Simulation summary

According to DFT (PBEsol), GaAl4As5 (I-4m2) has a heat of formation of -0.41 eV per atom.
At the DFT (PBEsol) level, monoclinic Mg2Pt2Si3 (C2/m, #12) shows a heat of formation of -0.58 eV per atom.
According to DFT (PBEsol), Sr2In2Bi (Cmmm) has a heat of formation of -0.56 eV per atom.
At the DFT (r2SCAN) level, Ba2SrRuSe6 (I4/m) shows a heat of formation of -1.31 eV per atom.
According to MS0, trigonal NbMoInC (P-3m1, #164) has a heat of formation of -0.20 eV per atom.
According to DFT (r2SCAN), orthorhombic Si5Ge2Sn3 (Imm2, #44) has a heat of formation of 0.12 eV per atom.
At the MS-PBEl level, orthorhombic Hf2Zr4RuSn2 (Amm2, #38) shows a heat of formation of -0.47 eV per atom.
According to DFT (LDA), monoclinic Fe2Pt6CuAg (Cm, #8) (remark: doubtful: it includes the strain energy of another functional's geometry) has a heat of formation of -0.04 eV per atom.
When CuAl (η2, C2/m) is measured, the formation enthalpy is -39.9 kJ/mol, or -0.207 eV/atom. At the DFT (LDA) level, cubic CuAl (Pm-3m, #221) (remark: doubtful: it includes the strain energy of another functional's geometry) shows a heat of formation of -0.16 eV per atom.
According to PET-OMat-S (machine-learned potential), orthorhombic Zr3Pt (Cmcm, #63) has a heat of formation of -0.58 eV per atom.
At the DFT (r2SCAN) level, orthorhombic Mg2Hg3SeTe4 (Immm, #71) shows a heat of formation of -0.44 eV per atom.
According to rev-vdW-DF2, TlGeTe3 (P-31m) has a heat of formation of -0.03 eV per atom.
At the DFT (r2SCAN) level, orthorhombic Sc8AsP5Te2 (Immm, #71) shows a heat of formation of -1.60 eV per atom.
According to PET-MAD-S 1.6 (machine-learned potential), rhombohedral Cs3RhCl6 (R-3, #148) has a heat of formation of -1.74 eV per atom.
According to DFT (LDA), cubic Be6CdHgSe8 (F-43m, #216) has a heat of formation of -0.63 eV per atom.
At the rVV10 level, Sn2C3 (Imma) shows a heat of formation of 0.98 eV per atom.
At the DFT (PBEsol) level, Fe3As (Pm-3n) shows a heat of formation of -0.08 eV per atom.
At the DFT (r2SCAN) level, cubic Sr2HgSn (Pm-3m, #221) shows a heat of formation of -0.67 eV per atom.
According to SCAN, tetragonal Zr2PtCo3Si4 (P-4m2, #115) (remark: doubtful: it includes the strain energy of another functional's geometry) has a heat of formation of -0.89 eV per atom.
According to PBEsol+D3(BJ), C8H6Te2 (P21/c) (remark: doubtful: it includes the strain energy of another functional's geometry) has a heat of formation of 0.25 eV per atom.
According to hybrid DFT (HSE06), rhombohedral Pb3Sn2S3Te2 (R3m, #160) (remark: doubtful: it includes the strain energy of another functional's geometry) has a heat of formation of -0.41 eV per atom.
According to PET-OMat-S (machine-learned potential), tetragonal CrMo2SiN2 (P4mm, #99) has a heat of formation of -0.28 eV per atom.
At the MACE-MPA-0 (machine-learned potential) level, tetragonal La2NiCd4Ge2 (I4/mmm, #139) shows a heat of formation of -0.38 eV per atom.
At the PET-OMAD-S (machine-learned potential) level, rhombohedral Cs4CdIn2Cl12 (R-3m, #166) shows a heat of formation of -1.58 eV per atom.